Simulation summary

Crystal	Space group	System	Method	Remark	Result
rhombohedral BiScSr2O6	#148	-	DFT-HSE06	-	E_f -2.5 eV atom⁻¹
orthorhombic PbZr	#62	-	DFT-PBEsol	-	atomic volume 24 Å3/atom
tetragonal HgNaCsTe2	#119	-	DFT-HSE06	-	computed smallest direct gap 1.143 eV; direction-averaged hole mass mh (harmonic mean) 0.335 mₑ
tetragonal Sn4Cu	#125	(101) surface, 4.3-Å-thick slab	r2SCAN+SOC	-	workfunction 4.4 eV
rhombohedral Zr3S5Te	#146	-	r2SCAN+D3(BJ)	-	E_f -1.7 eV atom⁻¹
monoclinic Ag2Au8Sc	#12	-	MVS	-	computed E_gap 0.0 eV
orthorhombic ZnPd14As	#38	Cu_{Pd} (site 1 of 7), 1-in-28 replacement	DFT-HSE06	doubtful: it includes the strain energy of another functional's geometry	energy of substitution -0.4 eV
NbW2Mo	Fm-3m	(110) surface, 4.5 Å film	HSEsol+SOC	-	DOS within ~0.2 eV of EF 0.666 states/eV per atom
tetragonal VZnAgO4	#82	(100) surface, 7.6-Å-thick slab	DFT-HSE06	-	computed E_gap 3.8 eV
rhombohedral Al7GaAs4Sb4	#146	-	DFT-HSE06	-	computed max. energy gap near EF 0.580 eV; computed HOMO-LUMO gap 0.580 eV
orthorhombic Ga3PtRu2	#65	(100) surface, 8.4-Å-thick slab	DFT-r2SCAN	-	DOS within ~0.2 eV of EF 0.529 states/eV per atom
monoclinic Zn12CoMg	#12	(100) surface, 10.4-Å-thick slab	HISS	-	computed E_gap 0.0 eV
monoclinic Co4WV3Ge4	#6	-	r2SCAN+rVV10	-	DOS within ~0.4 eV of EF 0.759 states/eV per atom; alloy formation enthalpy from the Pnma parent compounds VCoGe and WCoGe -5.771 meV atom⁻¹
tetragonal NiPdGe	#129	neutral Ge_{Pd}, periodic cell with 24 atoms	DFT-HSE06	-	DOS within ~0.4 eV of EF 0.263 states/eV per atom
tetragonal Na4OI2	#139	(100) surface, 9.3-Å-thick slab	MACE-MPA-0 (machine-learned potential)	-	specific surface energy 0.2 J/m²
tetragonal Pt3V2	#139	Ni_{Pt} (next to 8 Pt and 4 V), 1-in-15 replacement	DFT-PBEsol	-	DOS within ~0.4 eV of EF 0.815 states/eV per atom